[HSE06 at r2SCAN's lattice] cubic boron nitride (space group F-43m, cubic), carbon-on-nitrogen substitution complexed with a sulfur-on-nitrogen substitution, charge +1, Cs symmetry: mean distance from C to 3 B neighbours (for the defect's C, 96-site cell, one k-point) = 1.573 Å